Calculations on CuAl (P-6m2) (lattice fixed to that of CoCu) with PBEsol yield a density of states within about 0.2 eV of the Fermi level of 0.210 states/eV per atom and a mean Fermi velocity of 9.297 10⁵ m/s.